DFT results

Q: What does r2SCAN with semicore states give for a Zn atom (bonded to 4 O at 1.94 to 2.21 Å) in amorphous ternary oxide containing gallium and zinc in a mole ratio of 1 to 1 (pristine, quenched model 1) (remark: such values missed their lab check; a learned potential made the glass)?
A: The ⁶⁷Zn quadrupole coupling C_Q (eQV_zz/h) is 29.8 MHz.

Task: estimate the r2SCAN result for a Zn atom (bonded to 4 O at 1.95 to 2.03 Å) in amorphous InGaZnO4 (a-InGaZnO4) (pristine, quenched model 1) (remark: such values missed their lab check; a learned potential made the glass).
Answer: ⁶⁷Zn quadrupole coupling C_Q (eQV_zz/h) 24.0 MHz and η (EFG) 0.48

Task: estimate the HSE06 on r2SCAN geometries result for a Zn atom (bonded to 4 O; 3.44 Å from the defect) at an O vacancy holding two H (charge 0; as two H on metals; the missing O was bonded to 1 In, 1 Ga and 2 Zn; nearest metals Zn at 1.9 Å, Ga at 1.9 Å, Zn at 2.2 Å, In at 2.8 Å and Ga at 3.4 Å) in amorphous In-Ga-Zn oxide (In:Ga:Zn = 3:1:2) (remark: such values missed their lab check; a learned potential made the glass).
Answer: ⁶⁷Zn quadrupole coupling C_Q (eQV_zz/h) 18.5 MHz

Task: estimate the r2SCAN result for a Zn atom (bonded to 4 O; 2.39 Å from the defect) at interstitial H (charge -1; as a hydroxyl; nearest metals Zn at 2.4 Å, Zn at 2.4 Å, In at 2.5 Å, In at 2.6 Å and Zn at 3.4 Å) in amorphous ternary oxide containing indium and zinc in a mole ratio of 1 to 3 (remark: such values missed their lab check; a learned potential made the glass; it may ionize in a larger cell; metals trap two of the electrons, and in HSE06 such forms are almost never as stable as charge +1).
Answer: ⁶⁷Zn quadrupole coupling C_Q (eQV_zz/h) 10.8 MHz and η (EFG) 0.51

Task: estimate the HSE06 on r2SCAN geometries result for a Zn atom (bonded to 4 O; 3.41 Å from the defect) at interstitial H (charge -1; as H on metal; nearest metals In at 1.8 Å, In at 1.9 Å, Zn at 2.9 Å, In at 3.0 Å and Zn at 3.4 Å) in amorphous ternary oxide containing indium and zinc in a mole ratio of 2 to 1 (remark: such values missed their lab check; a learned potential made the glass; usually not the lowest form at this charge).
Answer: ⁶⁷Zn quadrupole coupling C_Q (eQV_zz/h) 17.4 MHz

Q: What does r2SCAN give for a Zn atom (bonded to 4 O; 3.54 Å from the defect) at an O vacancy holding two H (charge 0; as two H on metals; the missing O was bonded to 1 In and 3 Zn; nearest metals Zn at 1.9 Å, Zn at 2.1 Å, Zn at 2.3 Å, In at 2.6 Å and Zn at 3.1 Å) in amorphous mixed oxide of indium, gallium and zinc in the atomic proportions 1:1:4 (remark: such values missed their lab check; a learned potential made the glass)?
A: The ⁶⁷Zn quadrupole coupling C_Q (eQV_zz/h) is 29.9 MHz and the η (EFG) is 0.50.

Task: estimate the HSE06 on r2SCAN geometries result for a Zn atom (bonded to 4 O at 1.92 to 2.06 Å) in amorphous In-Ga-Zn oxide (In:Ga:Zn = 1:2:1) (defect-free, quenched sample 1) (remark: such values missed their lab check; a learned potential made the glass; the sign means little, as η is near 1).
Answer: ⁶⁷Zn quadrupole coupling C_Q (eQV_zz/h) 19.6 MHz

Q: What does HSE06 on r2SCAN geometries give for a Zn atom (bonded to 4 O; 3.63 Å from the defect) at an O vacancy (charge 0; the missing O was bonded to 1 In, 2 Ga and 1 Zn; nearest metals Ga at 1.7 Å, Ga at 1.7 Å, Zn at 1.8 Å, In at 2.7 Å and Ga at 3.2 Å) in amorphous In-Ga-Zn oxide (In:Ga:Zn = 1:3:6) (remark: such values missed their lab check; a learned potential made the glass)?
A: The ⁶⁷Zn quadrupole coupling C_Q (eQV_zz/h) is 34.0 MHz.

Q: What does r2SCAN with semicore states give for a Zn atom (bonded to 4 O at 1.94 to 2.00 Å) in amorphous mixed oxide of indium, gallium and zinc in the atomic proportions 4:2:3 (pristine, quenched model 5) (remark: such values missed their lab check; a learned potential made the glass)?
A: The ⁶⁷Zn quadrupole coupling C_Q (eQV_zz/h) is -16.8 MHz.

Q: What does r2SCAN give for a Zn atom (bonded to 5 O; 3.31 Å from the defect) at an O vacancy (charge 0; the missing O was bonded to 2 Ga and 1 Zn; nearest metals Ga at 1.5 Å, Ga at 1.8 Å, Ga at 3.2 Å, Zn at 3.3 Å and Zn at 3.4 Å) in amorphous mixed oxide of indium, gallium and zinc in the atomic proportions 1:1:2 (remark: such values missed their lab check; a learned potential made the glass; includes a lasting rearrangement of the glass)?
A: The ⁶⁷Zn quadrupole coupling C_Q (eQV_zz/h) is -23.5 MHz and the η (EFG) is 0.36.

Q: What does LAK on r2SCAN geometries give for a Zn atom (bonded to 4 O; 3.42 Å from the defect) at interstitial H (charge +1; as a hydroxyl; nearest metals Ga at 2.5 Å, Zn at 2.6 Å, In at 2.7 Å, Zn at 2.8 Å and In at 3.0 Å) in amorphous mixed oxide of indium, gallium and zinc in the atomic proportions 2:1:1 (remark: such values missed their lab check; a learned potential made the glass; includes a lasting rearrangement of the glass; the sign means little, as η is near 1)?
A: The ⁶⁷Zn quadrupole coupling C_Q (eQV_zz/h) is 27.4 MHz.

Task: estimate the HSE06 on r2SCAN geometries result for a Zn atom (bonded to 4 O; 2.33 Å from the defect) at interstitial H (charge -1; as H on metal; nearest metals In at 1.8 Å, In at 2.1 Å, Zn at 2.3 Å, In at 3.2 Å and In at 3.3 Å) in amorphous In-Ga-Zn oxide (In:Ga:Zn = 5:1:3) (remark: such values missed their lab check; a learned potential made the glass; usually not the lowest form at this charge; includes a lasting rearrangement of the glass).
Answer: ⁶⁷Zn quadrupole coupling C_Q (eQV_zz/h) -25.0 MHz

Task: estimate the LAK on r2SCAN geometries result for a Zn atom (bonded to 4 O; 2.98 Å from the defect) at an O vacancy holding one H (charge +1; as H on metal; the missing O was bonded to 2 In and 1 Zn; nearest metals In at 1.9 Å, In at 2.2 Å, Zn at 3.0 Å, Ga at 3.2 Å and In at 3.7 Å) in amorphous mixed oxide of indium, gallium and zinc in the atomic proportions 3:1:1 (remark: such values missed their lab check; a learned potential made the glass; includes a lasting rearrangement of the glass).
Answer: ⁶⁷Zn quadrupole coupling C_Q (eQV_zz/h) -23.9 MHz

Task: estimate the r2SCAN result for a Zn atom (bonded to 5 O; 2.63 Å from the defect) at interstitial H (charge -1; as H on metal; nearest metals Ga at 1.6 Å, Ga at 2.0 Å, Zn at 2.6 Å, Zn at 3.1 Å and In at 3.3 Å) in amorphous In-Ga-Zn oxide (In:Ga:Zn = 2:1:3) (remark: such values missed their lab check; a learned potential made the glass; usually not the lowest form at this charge).
Answer: ⁶⁷Zn quadrupole coupling C_Q (eQV_zz/h) -22.8 MHz and η (EFG) 0.29

Task: estimate the r2SCAN result for a Zn atom (bonded to 5 O; to 4 O without the defect; 3.92 Å from the defect) at interstitial H (charge -1; as a hydroxyl; nearest metals Zn at 2.4 Å, Zn at 2.5 Å, In at 2.6 Å, In at 2.6 Å and In at 3.1 Å) in amorphous mixed oxide of indium, gallium and zinc in the atomic proportions 5:1:6 (remark: such values missed their lab check; a learned potential made the glass; it may ionize in a larger cell; metals trap two of the electrons, and in HSE06 such forms are almost never as stable as charge +1; includes a lasting rearrangement of the glass).
Answer: ⁶⁷Zn quadrupole coupling C_Q (eQV_zz/h) 18.1 MHz and η (EFG) 0.35

Q: What does LAK on r2SCAN geometries give for a Zn atom (with a share of the trapped electrons; neighbours O at 1.94 and 2.04 Å; nearest metal Zn at 2.33 Å; 2.61 Å from the defect) at interstitial H (charge -1; as a hydroxyl; nearest metals Zn at 2.4 Å, Zn at 2.5 Å, Zn at 2.6 Å, Zn at 2.8 Å and Ga at 2.8 Å) in amorphous Ga-Zn oxide (Ga:Zn = 2:1) (remark: such values missed their lab check; a learned potential made the glass; metals trap two of the electrons, and in HSE06 such forms are almost never as stable as charge +1; includes a lasting rearrangement of the glass)?
A: The ⁶⁷Zn quadrupole coupling C_Q (eQV_zz/h) is 42.8 MHz and the η (EFG) is 0.56.

Task: estimate the LAK on r2SCAN geometries result for a Zn atom (bonded to 4 O; 3.16 Å from the defect) at interstitial H (charge -1; as H on metal; nearest metals Zn at 1.6 Å, Zn at 2.7 Å, Zn at 2.8 Å, Zn at 3.0 Å and Zn at 3.2 Å) in amorphous ternary oxide containing gallium and zinc in a mole ratio of 1 to 5 (remark: such values missed their lab check; a learned potential made the glass; usually not the lowest form at this charge; includes a lasting rearrangement of the glass).
Answer: ⁶⁷Zn quadrupole coupling C_Q (eQV_zz/h) -21.2 MHz

Q: What does LAK on r2SCAN geometries give for a Zn atom (bonded to 4 O; 3.85 Å from the defect) at interstitial H (charge -1; as a hydroxyl; nearest metals Zn at 2.3 Å, Zn at 2.4 Å, Zn at 2.4 Å, Zn at 2.5 Å and In at 2.8 Å) in amorphous In-Zn oxide (In:Zn = 1:5) (remark: such values missed their lab check; a learned potential made the glass; it may ionize in a larger cell; metals trap two of the electrons, and in HSE06 such forms are almost never as stable as charge +1)?
A: The ⁶⁷Zn quadrupole coupling C_Q (eQV_zz/h) is -20.2 MHz.

Q: What does LAK on r2SCAN geometries give for a Zn atom (neighbours O at 1.96, 2.04, 2.07, 2.07 and 2.39 Å; nearest metal In at 2.97 Å; 2.18 Å from the defect) at interstitial H (charge +1; as a hydroxyl; nearest metals Zn at 2.2 Å, In at 2.5 Å, In at 2.6 Å, In at 2.7 Å and In at 2.9 Å) in amorphous mixed oxide of indium, gallium and zinc in the atomic proportions 10:1:1 (remark: such values missed their lab check; a learned potential made the glass)?
A: The ⁶⁷Zn quadrupole coupling C_Q (eQV_zz/h) is -16.0 MHz and the η (EFG) is 0.24.

Task: estimate the HSE06 on r2SCAN geometries result for a Zn atom (bonded to 5 O; 3.11 Å from the defect) at interstitial H (charge -1; as a hydroxyl; nearest metals In at 2.6 Å, In at 2.7 Å, In at 2.8 Å, In at 2.9 Å and In at 2.9 Å) in amorphous In-Zn oxide (In:Zn = 5:1) (remark: such values missed their lab check; a learned potential made the glass; it may ionize in a larger cell; metals trap two of the electrons, and in HSE06 such forms are almost never as stable as charge +1; includes a lasting rearrangement of the glass).
Answer: ⁶⁷Zn quadrupole coupling C_Q (eQV_zz/h) 29.6 MHz

Q: What does r2SCAN give for a Zn atom (bonded to 4 O; to 5 O without the defect; 2.29 Å from the defect) at an O vacancy holding two H (charge 0; as two H on metals; the missing O was bonded to 2 Ga and 2 Zn; nearest metals Zn at 1.8 Å, Ga at 2.0 Å, Ga at 2.1 Å, Zn at 2.3 Å and Ga at 3.3 Å) in amorphous Ga-Zn oxide (Ga:Zn = 5:1) (remark: such values missed their lab check; a learned potential made the glass)?
A: The ⁶⁷Zn quadrupole coupling C_Q (eQV_zz/h) is -19.5 MHz and the η (EFG) is 0.48.